Simulation summary

| crystal | symmetry | functional | result |
|---|---|---|---|
| Ca2CuIn3 | P3m1 | r²SCAN | volume 25.0 Å³ per atom |
| Ta2Te9 | P-1 | r2SCAN+rVV10 | lattice thermal conductivity in its best direction at 300 K by the Boltzmann equation in r2SCAN 1.88 W/(m K) |